{"compound": "hydroxylated ZnO(10-10) surface of wurtzite with 3.0 terminal OH, 3.0 bridging OH and 3.0 H2O molecules per nm²", "system": "surface O atom (bonded to Zn, and to Ta of the adsorbate; accepting an H bond from O; level with the adsorbate-free surface's top heavy atom) beside the adsorbed product of the step O-H* + Ta(NMe2)5 → O-Ta(NMe2)4* + HNMe2, coverage 0.75 per nm²", "method": "r²SCAN+rVV10", "remark": "the product may have lower forms", "length of the O–Zn bond [Å]": 1.91, "oxygen–tantalum bond distance to the adsorbate [Å]": 1.84, "H···A hydrogen-bond length (accepted from O) [Å]": 1.81}